Simulation summary

rev-vdW-DF2 gives Mo(cyclo[CCHCHCHCH]) adsorbed on Si-terminated tetragonal MoSi2(112) a minimum adsorbate–surface Mo–Si distance of 2.51 Å, a nearest-neighbor distance from adsorbate Mo to surface Mo of 3.23 Å, a minimum adsorbate–surface C–Si distance of 1.90 Å, a longest Mo-C bond length in the adsorbate of 2.38 Å and a longest C-C bond length in the adsorbate of 1.46 Å.